DFT results

Task: estimate the rev-vdW-DF2 result for Re on Mo's site beside an adatom of H in free-standing monolayer 2H-MoS2 (remark: not checked against measurements).
Answer: binding energy E_b (positive means attraction) for neutral defects 0.90 eV

Task: estimate the rev-vdW-DF2 result for F on Se's site beside a vacancy of Se across the layer in free-standing monolayer 2H-WSe2 (remark: not checked against measurements).
Answer: binding energy E_b (positive means attraction) for neutral defects 0.33 eV